Computed values

CsZnP (P-6m2); PBEsol; hole conductivity effective mass (directional harmonic mean) 0.241 mₑ; Voigt–Reuss–Hill shear modulus 25.14 GPa; Young's modulus E in the Hill approximation 61.95 GPa; elastic tensor component C11 99.63 GPa; elastic tensor component C12 30.38 GPa
C4Br4S3 (P-1), +0.75% biaxial strain in the (010) plane; HSE06+D3; longest Br bond length in the first coordination shell 2.206 Å
GaLiO2 (P63/mmc); PBEsol; mass density 4.163 g/cm^3; avg. NN distance rNN 1.826 Å; unit-cell parameter a 2.992 Å; lattice parameter c 11.18 Å; mean distance between the lithium site and the 2 closest atoms 1.764 Å [experiment: GaLiO2 (orthorhombic, class 2mm, Pna21): density 4.19 g/cm³]
Al2As3Ga4P3 (P3m1); B3LYP; calculated electronic band gap 2.37 eV